Simulation summary

r²SCAN gives ThSi2 (I41/amd) a number of electrons in occupied 6d states per Th atom of 2.8, a normalized first moment of the occupied Th 6d projected density of states about E_F of -3.13 eV, a number of electrons in occupied 5f states per Th atom of 0.6, a normalized first moment of the occupied Th 5f projected density of states about E_F of -1.42 eV, a number of electrons in occupied 3p states per Si atom of 2.7 and a normalized first moment of the occupied Si 3p projected density of states about E_F of -4.03 eV. r2SCAN+rVV10 gives NaOsCl6 (P42/m) a number of electrons in occupied 5d states per Os atom of 5.7, a centre of gravity of the occupied Os 5d states with respect to the top of the valence band of -3.63 eV, a number of electrons in occupied 3p states per Cl atom of 5.3 and a centre of gravity of the occupied Cl 3p states with respect to the top of the valence band of -2.01 eV. r²SCAN gives Ca3Ni7Pd2 (R-3m) a number of electrons in occupied 3d states per Ni atom of 8.9, a normalized first moment of the occupied Ni 3d projected density of states about E_F of -1.66 eV, a number of electrons in occupied 4d states per Pd atom of 9.5 and a normalized first moment of the occupied Pd 4d projected density of states about E_F of -3.10 eV. r²SCAN gives Th2Ag (I4/mcm) a number of electrons in occupied 6d states per Th atom of 3.0, a normalized first moment of the occupied Th 6d projected density of states about E_F of -1.41 eV, a number of electrons in occupied 5f states per Th atom of 0.4, a normalized first moment of the occupied Th 5f projected density of states about E_F of -0.93 eV, a number of electrons in occupied 4d states per Ag atom of 9.6 and a normalized first moment of the occupied Ag 4d projected density of states about E_F of -5.51 eV. r2SCAN+rVV10 gives MnNbTe5 (P21/m) a number of electrons in occupied 3d states per Mn atom of 5.5, a normalized first moment of the occupied Mn 3d projected density of states about E_F of -3.48 eV, a number of electrons in occupied 4d states per Nb atom of 4.3, a normalized first moment of the occupied Nb 4d projected density of states about E_F of -2.98 eV, a number of electrons in occupied 5s states per Te atom of 1.9 and a normalized first moment of the occupied Te 5s projected density of states about E_F of -11.56 eV. r²SCAN gives ordered MgGa2.5Al0.5 (Pbam) a number of electrons in occupied 4s states per Ga atom of 1.3, a normalized first moment of the occupied Ga 4s projected density of states about E_F of -5.76 eV, a number of electrons in occupied 4p states per Ga atom of 2.2, a normalized first moment of the occupied Ga 4p projected density of states about E_F of -3.89 eV, a number of electrons in occupied 3p states per Al atom of 2.1 and a normalized first moment of the occupied Al 3p projected density of states about E_F of -4.38 eV. r²SCAN gives Hf3PtAl3Ge2 (P-62m) a number of electrons in occupied 4s states per Ge atom of 1.2, a normalized first moment of the occupied Ge 4s projected density of states about E_F of -9.96 eV, a number of electrons in occupied 4p states per Ge atom of 3.0 and a normalized first moment of the occupied Ge 4p projected density of states about E_F of -4.04 eV. r2SCAN+U gives CuRh3O6 (Cmmm) a number of electrons in occupied 3d states per Cu atom of 9.3, a normalized first moment of the occupied Cu 3d projected density of states about E_F of -3.76 eV, a number of electrons in occupied 4d states per Rh atom of 7.2, a normalized first moment of the occupied Rh 4d projected density of states about E_F of -2.90 eV, a number of electrons in occupied 2p states per O atom of 4.9 and a normalized first moment of the occupied O 2p projected density of states about E_F of -4.46 eV. r²SCAN predicts that Heusler Ru2MnSi has a number of electrons in occupied 4d states per Ru atom of 7.5, a normalized first moment of the occupied Ru 4d projected density of states about E_F of -3.06 eV, a number of electrons in occupied 3d states per Mn atom of 5.6, a normalized first moment of the occupied Mn 3d projected density of states about E_F of -3.00 eV, a number of electrons in occupied 3p states per Si atom of 2.8 and a normalized first moment of the occupied Si 3p projected density of states about E_F of -4.76 eV. r²SCAN predicts that GdTaC2 (R-3m) has a number of electrons in occupied 5d states per Gd atom of 2.1, a number of electrons in occupied 4f states per Gd atom of 7.0, a normalized first moment of the occupied Gd 4f projected density of states about E_F of -3.82 eV, a number of electrons in occupied 5d states per Ta atom of 3.5, a number of electrons in occupied 2p states per C atom of 3.2 and a normalized first moment of the occupied C 2p projected density of states about E_F of -2.68 eV. r²SCAN gives La3Zn2Al9 (Immm) a number of electrons in occupied 3p states per Al atom of 2.2 and a normalized first moment of the occupied Al 3p projected density of states about E_F of -3.09 eV. r2SCAN+rVV10 predicts that C22H28Br2N4O2PtS2 (P-1) has a number of electrons in occupied 4p states per Br atom of 5.4 and a centre of gravity of the occupied Br 4p states with respect to the top of the valence band of -1.89 eV. r2SCAN+rVV10 predicts that TlSnS3 (P-1) has a number of electrons in occupied 6s states per Tl atom of 1.9, a centre of gravity of the occupied Tl 6s states with respect to the top of the valence band of -4.06 eV, a number of electrons in occupied 6p states per Tl atom of 0.9, a number of electrons in occupied 5s states per Sn atom of 1.2, a centre of gravity of the occupied Sn 5s states with respect to the top of the valence band of -8.16 eV and a number of electrons in occupied 5p states per Sn atom of 2.0. r2SCAN+U gives Li5Ni3Ti2O10 (P-1) a number of electrons in occupied 3d states per Ni atom of 8.2, a centre of gravity of the occupied Ni 3d states with respect to the top of the valence band of -3.03 eV, a number of electrons in occupied 3d states per Ti atom of 1.9, a centre of gravity of the occupied Ti 3d states with respect to the top of the valence band of -3.72 eV, a number of electrons in occupied 2p states per O atom of 5.1 and a centre of gravity of the occupied O 2p states with respect to the top of the valence band of -2.92 eV. r2SCAN+rVV10 predicts that Y4GaTe2Se (P2/m) has a number of electrons in occupied 4d states per Y atom of 2.1, a normalized first moment of the occupied Y 4d projected density of states about E_F of -2.94 eV, a number of electrons in occupied 4s states per Ga atom of 1.2, a normalized first moment of the occupied Ga 4s projected density of states about E_F of -6.14 eV, a number of electrons in occupied 4p states per Ga atom of 2.6 and a normalized first moment of the occupied Ga 4p projected density of states about E_F of -1.25 eV. r²SCAN predicts that PaH2Te (Pmmn) has a number of electrons in occupied 6d states per Pa atom of 2.7, a number of electrons in occupied 5f states per Pa atom of 1.9, a normalized first moment of the occupied Pa 5f projected density of states about E_F of -1.55 eV, a number of electrons in occupied 1s states per H atom of 1.0, a normalized first moment of the occupied H 1s projected density of states about E_F of -5.01 eV and a number of electrons in occupied 5s states per Te atom of 1.6. r²SCAN gives Ti2FeIr2AgAl2 (P-4m2) a number of electrons in occupied 3d states per Ti atom of 2.9, a normalized first moment of the occupied Ti 3d projected density of states about E_F of -2.54 eV, a number of electrons in occupied 3d states per Fe atom of 6.9, a normalized first moment of the occupied Fe 3d projected density of states about E_F of -1.97 eV, a number of electrons in occupied 5d states per Ir atom of 8.1 and a normalized first moment of the occupied Ir 5d projected density of states about E_F of -3.44 eV. r2SCAN+U+rVV10 predicts that Sr2CoO2Br2 (I4/mmm) has a number of electrons in occupied 3d states per Co atom of 7.2, a centre of gravity of the occupied Co 3d states with respect to the top of the valence band of -2.90 eV, a number of electrons in occupied 2p states per O atom of 5.3, a centre of gravity of the occupied O 2p states with respect to the top of the valence band of -2.49 eV, a number of electrons in occupied 4p states per Br atom of 5.7 and a centre of gravity of the occupied Br 4p states with respect to the top of the valence band of -3.19 eV. r²SCAN gives Pr4Si2O7Se3 (I41/amd) a number of electrons in occupied 5d states per Pr atom of 1.4, a centre of gravity of the occupied Pr 5d states with respect to the top of the valence band of -3.54 eV, a number of electrons in occupied 3p states per Si atom of 0.9, a centre of gravity of the occupied Si 3p states with respect to the top of the valence band of -6.10 eV, a number of electrons in occupied 2p states per O atom of 5.0 and a centre of gravity of the occupied O 2p states with respect to the top of the valence band of -4.49 eV. r²SCAN predicts that PdRhTe3 (Cmc21) has a number of electrons in occupied 5p states per Te atom of 4.0 and a normalized first moment of the occupied Te 5p projected density of states about E_F of -4.05 eV. r²SCAN gives Y2Rh3PdGe4 (P-4m2) a number of electrons in occupied 4d states per Y atom of 2.0, a normalized first moment of the occupied Y 4d projected density of states about E_F of -2.56 eV, a number of electrons in occupied 4d states per Rh atom of 8.4, a normalized first moment of the occupied Rh 4d projected density of states about E_F of -2.94 eV, a number of electrons in occupied 4d states per Pd atom of 9.2 and a normalized first moment of the occupied Pd 4d projected density of states about E_F of -3.88 eV. r²SCAN gives YPd4AuAl2 (I4/mmm) a number of electrons in occupied 4d states per Y atom of 2.0, a normalized first moment of the occupied Y 4d projected density of states about E_F of -3.46 eV, a number of electrons in occupied 4d states per Pd atom of 9.4, a normalized first moment of the occupied Pd 4d projected density of states about E_F of -3.80 eV, a number of electrons in occupied 5d states per Au atom of 9.6 and a normalized first moment of the occupied Au 5d projected density of states about E_F of -5.22 eV. r²SCAN predicts that CeAl4 (I4/mmm) has a number of electrons in occupied 5d states per Ce atom of 2.3, a normalized first moment of the occupied Ce 5d projected density of states about E_F of -2.46 eV, a number of electrons in occupied 4f states per Ce atom of 1.2, a normalized first moment of the occupied Ce 4f projected density of states about E_F of -0.53 eV, a number of electrons in occupied 3p states per Al atom of 2.1 and a normalized first moment of the occupied Al 3p projected density of states about E_F of -3.56 eV. r2SCAN+rVV10 predicts that Tl2CuCdBr5 (Cmc21) has a number of electrons in occupied 6s states per Tl atom of 2.0, a centre of gravity of the occupied Tl 6s states with respect to the top of the valence band of -4.70 eV, a number of electrons in occupied 6p states per Tl atom of 0.9, a number of electrons in occupied 3d states per Cu atom of 9.9, a centre of gravity of the occupied Cu 3d states with respect to the top of the valence band of -0.82 eV and a number of electrons in occupied 4d states per Cd atom of 10.